r²SCAN gives WLiN2 in P63/mmc, No. 194 a density of 9.38 g cm⁻³ and a decomposition energy ΔEd (compound minus competing phases) of 109 meV per atom. r²SCAN predicts that MgPr2Ge2 in P4/mbm, No. 127 has a density of 6.00 g cm⁻³, a decomposition energy ΔEd (compound minus competing phases) of -37 meV per atom and a density of states at the Fermi energy of 0.34 per eV per atom.